Computed values

GaAlO3 in Cc, (010) face, d_slab = 8.4 Å by r2SCAN+rVV10 -> EA 3.7 eV
ordered HfSTe0.25Se0.75, 2D sheet by PBEsol -> EA 5.0 eV
Cs2SnBr2I4 in Imm2, (110) face, d_slab = 6.9 Å by PBE -> EA 4.9 eV
Si2CGe in P3m1, (11-20) surface, 6.8 Å film by MS2 -> EA 4.3 eV
TiSn2S6 in C2/m, sheet, 1 layer by PBE+D3(BJ) -> EA 5.8 eV
Cd3S2Se in P3m1, (11-20) face, d_slab = 4.3 Å by PBE -> EA 3.9 eV
wurtzite BP, (10-10) face, d_slab = 5.5 Å by HSE06 -> EA 4.2 eV
HfSSe in P3m1, sheet, 2 layers by LDA (remark: doubtful) -> EA 5.3 eV